HSE06 predicts that a (11-20)-oriented KHBr2 surface [P63/mmc] (slab thickness = 5.1 Å) has a calculated minimum vertical band gap of 5.832 eV.